DFT (r2SCAN) gives Na on Cd's site next to interstitial H in zinc-blende CdTe [F-43m] (charge 0, C3v symmetry, local vibrational mode: the 2nd highest of 4, a bend or wag of H across its bond to Te, 2-fold degenerate) a harmonic wavenumber ν̃ of 380 1/cm, a harmonic frequency calculated in the 64-atom host supercell with one k-point of 384 1/cm and a harmonic LVM frequency ω after D-for-H substitution at the defect of 272 1/cm.
LAK on r²SCAN geometries predicts that GaP (F-43m) with Mg replacing 1.56% of the Ga atoms (3.9×10²⁰ cm⁻³) (neutral dopants in a periodic supercell, undoped r2SCAN lattice parameters, without SOC) (remark: the same calculation in HSE06 missed its lab check) has a m*$_{opt}$ (holes) of 0.503 m_0 and an unscreened Drude plasma energy of 1.03 eV.
r²SCAN molecular dynamics predicts that the recoil ejection of O from the surface of fluorinated monoclinic HfO$_{2}$(001) with 7.6 bridging F per nm² (kick 50° from the outward normal at a random open azimuth to the O atom with 2 O-Hf bonds to the surface, 0.21 Å below the highest atom, 1.06 nm² cell at 0 K, single trajectory after a 16.74 eV recoil) has a net upward shift of the oxygen atom 5.84 fs into the trajectory of 0.52 Å, a net upward shift of the oxygen atom 12.24 fs into the trajectory of 1.03 Å, a net upward shift of the oxygen atom 20.28 fs into the trajectory of 1.52 Å, a net upward shift of the oxygen atom 32.16 fs into the trajectory of 2.03 Å, a net upward shift of the oxygen atom 47.57 fs into the trajectory of 2.53 Å and a net upward shift of the oxygen atom 63.66 fs into the trajectory of 3.01 Å.
TASK predicts that a vacant O site near the interface of amorphous Al$_{2}$O$_{3}$ on bixbyite-phase In$_{2}$O$_{3}$(001) (distance to interface 2 = 0.0 Å, in a-Al$_{2}$O$_{3}$, nearest neighbors 2 × Al, 2 × In) (remark: one site in one model; a metastable level in HSE06; a nearby site is lower; a lower state of another sort isn't counted; includes a wider rearrangement of the stack; not converged with the cell's size; a lower structure may be missing; the same calculation in HSE06 missed its lab check) has an ε(+2/+1) above E$_{V}$ of bixbyite In$_{2}$O$_{3}$ of 2.35 eV.